- Ta<sub>5</sub>C<sub>2</sub>N<sub>3</sub> (space group #166): PET-OMat-S (machine-learned potential) average volume per atom 11.0 Å^3/atom
- Ge<sub>2</sub>BiGaTe<sub>5</sub> (space group #156): rev-vdW-DF2 ρ 6.789 g/cm3, average nearest-neighbor distance ⟨d<sub>NN</sub>⟩ 2.942 Å, unit-cell edge length a 4.225 Å, unit-cell edge length c 16.80 Å, avg. NN distance at the Bi site (6 neighbors) 3.161 Å
- CaLi<sub>2</sub>SiO<sub>4</sub> (space group #121): PBE0@PBE calculated VBM–CBM gap 7.99 eV
- TaPb<sub>2</sub>FeO<sub>6</sub> (space group #12): DFT (PBEsol) average volume per atom 12.7 Å^3/atom
- Ti2TaCo3 (space group Cm), -2.4% uniaxial strain along [001], other dimensions held: DFT (PBEsol) density of states within about 0.4 eV of the Fermi energy 0.977 states/eV per atom, energy relative to the unstrained structure 6.104 meV/atom, uniaxial stress (+ tensile, − compressive) -6.349 GPa
- InNbS<sub>2</sub> (space group #187): MACE-MPA-0 (machine-learned potential) average volume per atom 21.5 Å^3/atom
- TiHf<sub>2</sub>O<sub>6</sub> (space group #139), at 8 GPa: DFT (PBEsol) average volume per atom 9.8 Å^3/atom
- WNbSi (space group #189): PET-OMat-S (machine-learned potential) single-crystal elastic constant C44 129.6 GPa, Poisson's ratio (Hill) 0.287, aggregate compressional wave velocity V<sub>P</sub> 5.852 km s⁻¹, v<sub>t</sub> (polycrystal) 3.199 km s⁻¹, elastic Debye temperature θ<sub>D</sub> 424.4 K
- B20 RuGe (space group P213), at 1.5 GPa: DFT (PBE) average volume per atom 14.5 Å^3/atom
- Al<sub>6</sub>MoNb (space group #65): MACE-MPA-0 (machine-learned potential) formation energy per atom -0.36 eV/atom
- Sn<sub>4</sub>Ni<sub>3</sub>Pd (space group #6): DFT (PBEsol) unit-cell edge length a 5.944 Å, b-axis length 3.810 Å, unit-cell edge length c 5.999 Å, ρ 9.258 g/cm3, average nearest-neighbor distance ⟨d<sub>NN</sub>⟩ 2.553 Å, β (conventional cell) 90.02 °
- SnNi<sub>2</sub>Sc<sub>2</sub>Te (space group #160): DFT (PBEsol) calculated smallest valence-to-conduction band gap at the same k-point 0.754 eV
- Ni<sub>7</sub>CoGe<sub>4</sub>Si<sub>4</sub> (space group #6): SevenNet-0 (machine-learned potential) (remark: without LO-TO splitting) top zone-centre optical mode 359 cm⁻¹
- TbCo8Si3 (space group C2/c): DFT (PBE) unit-cell edge length a 6.263 Å, b-axis length 13.63 Å, unit-cell edge length c 7.397 Å, β (conventional cell) 112.8 °
- AlH<sub>3</sub> (space group #167), +2% uniaxial strain along [0001]: r2SCAN meta-GGA effective mass of electrons 0.33 m0
- MnCaO<sub>3</sub> (space group #140): DFT (PBE) largest local spin magnetic moment μ<sub>spin</sub> 2.541 Bohr magnetons; vs measured: MnCaO3 (orthorhombic perovskite, Pnma): ordered moment = 2.75 μB (for Mn)
- PdCs<sub>2</sub>F<sub>6</sub> (space group #225): DFT (PBEsol) effective mass of electrons 3.14 m0
- VSiC<sub>2</sub> (space group #156): PET-OMat-S (machine-learned potential) B<sub>0</sub> 196 GPa
- V<sub>2</sub>SbTe<sub>2</sub> (space group #194): rev-vdW-DF2 magnetic moment 0.56 Bohr magnetons per atom
- K2SeO (space group P63mc): DFT-LDA average volume per atom 22.4 Å^3/atom
- Cd<sub>3</sub>Se<sub>2</sub>Te (space group #156), +1% biaxial strain in the (0001) plane: bond-order (force field) (remark: without LO-TO splitting) top zone-centre optical mode 216 cm⁻¹
- NiCo<sub>7</sub>Si<sub>8</sub> (space group #146): PET-OMat-S (machine-learned potential) B<sub>0</sub> 219 GPa
- Al2NP (space group Ima2): MACE-MPA-0 (machine-learned potential) formation energy per atom -0.81 eV/atom
- CrMo<sub>2</sub>As (space group #23): DFT (PBE) formation energy per atom 0.03 eV/atom